Simulation summary

According to DFT-HSE06, interstitial Mo in diamond cubic Si in Fd-3m (net spin 1 μB at charge +1 and 0 μB at charge 0) (remark: such barriers missed their lab check, and real ones can be far lower) has a Marcus capture barrier (hole capture at charge 0) of 0.14 eV.
According to transition-state theory on optB88-vdW//r2SCAN+rVV10, the reaction O-H* + MoO2Cl2 → O-MoO2Cl* + HCl at a full inhibitor layer of chlorotrimethylsilane (bound by SiMe3Cl + H* → SiC3H9* + HCl; 2.7 per nm²), less one molecule per cell, on a-Al2O3 slab with 7.2 surface OH per nm² (1.11 nm² periodic slab, gas held at 10 Pa) (remark: not checked against measurements; one patch of a glass that a learned potential made; the slab has a lower form; with estimated vibrations) has a log10 of the net rate per site in s⁻¹, ignoring competing reactions (250 °C) of 0.2, a log10 of the net rate per site in s⁻¹, ignoring competing reactions (400 °C) of 0.0 and a log10 of the net rate per site in s⁻¹, ignoring competing reactions (550 °C) of -0.1.
At the DFT-r2SCAN level, wurtzite GaN with Be on 8.33% of the cation sites and Zr on 8.33% of the cation sites (stress-free, one quasi-random Ga40Be4Zr4N48 cell) (remark: not checked against measurements) shows a static permittivity perpendicular to c (at fixed strain) of 10.54 and a static permittivity along c (at fixed strain) of 12.58.
At the r2SCAN with semicore states level, an In atom (bonded to 5 O at 2.00 to 2.61 Å) in amorphous InGaZnO4 of low density (5.53 g/cm³) (defect-free, quenched sample 3) (remark: such values missed their lab check, which had only other elements; a learned potential made the glass; the sign means little, as η is near 1) shows a quadrupole coupling C_Q of ¹¹⁵In of 407 MHz.
At the RPBE on rescaled rev-vdW-DF2 geometries level, tantalum replacing one molybdenum atom 1.7 Å beneath the silicon-terminated (10-11) face of hexagonal MoSi2 (remark: the same calculation in rev-vdW-DF2 missed its lab check on pure metals) shows a substitution energy (Ta taken from solid Ta, Mo returned to solid Mo) of -0.03 eV and a segregation energy (from the like site 4.6 Å deep, negative if this site is favored) of -0.14 eV.
According to DFT-HSE06, Hf on Y's site in cubic Y2O3 in Ia-3 (in its lowest form at each charge) (remark: not checked against measurements) has a change in formation energy at a hydrostatic volume change of -1.5% (charge -1, Fermi level at the valence band top) of -10 meV, a change in formation energy at a hydrostatic volume change of +1.5% (charge -1, Fermi level at the valence band top) of -2 meV, a change in formation energy at -2% biaxial strain in the (001) plane in the most favourable orientation (charge -1, Fermi level at the valence band top) of -42 meV, a change in formation energy at +2% biaxial strain in the (001) plane in the most favourable orientation (charge -1, Fermi level at the valence band top) of -82 meV, a change in formation energy at -1% strain under uniaxial stress along [110] in the most favourable orientation (charge -1, Fermi level at the valence band top) of -49 meV and a change in formation energy at +1% strain under uniaxial stress along [110] in the most favourable orientation (charge -1, Fermi level at the valence band top) of -46 meV.
At the PBE0-D3(BJ) level, the gas-phase reaction Zr(SiH3)Cl3 → ZrCl3 + SiH3 (remark: not checked against measurements) shows a bond dissociation enthalpy at 298 K of 225.8 kJ/mol and a reaction entropy at 298 K and 1 bar of 153 J/(mol K).
According to harmonic transition-state theory on rev-vdW-DF2, Al(CH3)3F* → Al(CH3)3* + F* on the Al-terminated RuAl(100) surface (remark: this method missed its lab check on barriers) has a log10 of the forward rate constant in s⁻¹ (200 °C) of 8.5, a log10 of the forward rate constant in s⁻¹ (300 °C) of 9.4, a log10 of the forward rate constant in s⁻¹ (400 °C) of 9.9 and a log10 of the backward rate constant in s⁻¹ (300 °C, per site at unit coverages) of 10.1.